Simulation summary

Calculations on a freestanding sheet of orthorhombic ReWSSe<sub>3</sub> (space group Pmn2<sub>1</sub>) (number of layers: 1) with HSE03+SOC (remark: doubtful: the cells may differ in a second way, such as a distortion that only some of them made, so their differences needn't come from the stated change) yield a WF of 4.4 eV.

With MS-PBEl, we obtain for a (11-20)-oriented film of Zn<sub>6</sub>Ir<sub>2</sub>Mg (approximately 7 Å in thickness, {10-10}-oriented in the parent hexagonal frame, indium in place of the outermost zinc) a WF of 4.1 eV.

With HSE03, we obtain for the (100) surface of YbAu2Si2 (space group I4/mmm) (10.6 Å film) a WF of 4.4 eV.

Calculations on a (100)-oriented film of Ga<sub>3</sub>Mn<sub>2</sub>Ti (~8 Å slab cut parallel to {110} of the tetragonal parent structure, with Zn occupying the outermost Ga sites) with r2SCAN (remark: doubtful) yield a WF of 4.3 eV.

With PBEsol, we obtain for a tetragonal Ga<sub>10</sub>NiLa<sub>2</sub>(101) slab (space group I4/mmm) (8.5 Å thick) a WF of 4.2 eV.

With HSE06, we obtain for a rhombohedral Sn<sub>4</sub>SbP<sub>2</sub>(10-11) slab (space group R-3m) (10.5 Å thick) a WF of 4.6 eV.

With r2SCAN, we obtain for a rhombohedral W<sub>2</sub>Zr<sub>2</sub>C<sub>3</sub>(11-20) slab (space group R-3m) (7.8 Å thick) (remark: doubtful: the cells may differ in a second way, such as a distortion that only some of them made, so their differences needn't come from the stated change) a WF of 3.4 eV.

Calculations on a hexagonal PtYP(11-20) slab (space group P-6m2) (12.2 Å thick) with LDA yield a WF of 4.3 eV.

With r2SCAN, we obtain for a (010)-oriented film of Mo<sub>2</sub>WNb<sub>3</sub> (~8 Å slab cut parallel to {100} of the tetragonal parent structure, with Re occupying the outermost Mo sites) a WF of 3.9 eV.

Calculations on the (100) surface of SrPd2GaSi (space group P4/nmm) (4.3 Å film) with LDA yield a WF of 3.6 eV.

With PBEsol, we obtain for a cubic Zn<sub>2</sub>AgSc(110) slab (space group F-43m) (11.3 Å thick) a WF of 4.0 eV.

With r²SCAN+D3(BJ), we obtain for a freestanding sheet of monoclinic VMo<sub>2</sub>S<sub>3</sub>Se<sub>3</sub> (space group Cm) (number of layers: 1) (remark: doubtful) a WF of 5.6 eV.